- intermetallic YU2Ni9 (R-3m, rhombohedral): r²SCAN, with independent particles film's extinction coefficient k at 193 nm 2.18, film's refractive index n at 193 nm 1.16
- Co5Al4Ge (R-3m): r²SCAN, with independent particles film's extinction coefficient k at 193 nm 2.20, film's refractive index n at 193 nm 2.75, thickness for an optical density of 3 at 193 nm 46 nm
- intermetallic CdSnBi2 (I-42d, tetragonal): r²SCAN+rVV10, with independent particles film's extinction coefficient k at 193 nm 1.91, film's refractive index n at 193 nm 0.82, thickness for an optical density of 3 at 193 nm 60 nm
- intermetallic Tb6RhCd5 (Immm, orthorhombic): r²SCAN, with independent particles film's extinction coefficient k at 193 nm 1.86, film's refractive index n at 193 nm 1.20, thickness for an optical density of 3 at 193 nm 60 nm
- calcium copper oxide (CaCu7O12) (Im-3, cubic): r²SCAN, with independent particles film's extinction coefficient k at 193 nm 0.45, film's refractive index n at 193 nm 0.87
- intermetallic Fe2Pd5 (C2/c, monoclinic): r²SCAN, with independent particles film's extinction coefficient k at 193 nm 1.72, film's refractive index n at 193 nm 0.97, thickness for an optical density of 3 at 193 nm 66 nm
- neodymium magnesium germanide (Nd3Mg4Ge) (I4/mcm, tetragonal): r²SCAN, with independent particles film's extinction coefficient k at 193 nm 1.94, film's refractive index n at 193 nm 0.78, thickness for an optical density of 3 at 193 nm 59 nm
- antifluorite dimagnesium stannide (Fm-3m, cubic): r²SCAN with the gap of HSE06, with independent particles film's extinction coefficient k at 193 nm 1.99, film's refractive index n at 193 nm 0.40
- double perovskite La2NiTiO6: r²SCAN+U with the gap of HSE06, with independent particles film's extinction coefficient k at 193 nm 1.04, film's refractive index n at 193 nm 2.52
- intermetallic Na2AuBi (Cmcm, orthorhombic): r²SCAN with the gap of HSE06, with independent particles film's extinction coefficient k at 193 nm 1.59, film's refractive index n at 193 nm 1.09
- intermetallic CaNi2Al (Pmma, orthorhombic): r²SCAN, with independent particles film's extinction coefficient k at 193 nm 1.45, film's refractive index n at 193 nm 0.99
- intermetallic LuMn4Al8 (I4/mmm, tetragonal): r²SCAN, with independent particles film's extinction coefficient k at 193 nm 2.58, film's refractive index n at 193 nm 1.33
- barium erbium silver sulfide (BaErAgS3) (C2/m, monoclinic): r²SCAN with the gap of HSE06, with independent particles film's extinction coefficient k at 193 nm 1.42, film's refractive index n at 193 nm 2.52
- Ti3SiN2 (P6_3/mmc, hexagonal): r²SCAN, with independent particles film's extinction coefficient k at 193 nm 2.20, film's refractive index n at 193 nm 2.25, thickness for an optical density of 3 at 193 nm 47 nm
- PdO2 (P42/mnm): r²SCAN, with independent particles film's extinction coefficient k at 193 nm 1.91, film's refractive index n at 193 nm 0.70, thickness for an optical density of 3 at 193 nm 61 nm
- gray arsenic (R-3m, rhombohedral): r²SCAN+D4, with independent particles film's extinction coefficient k at 193 nm 2.68, film's refractive index n at 193 nm 0.91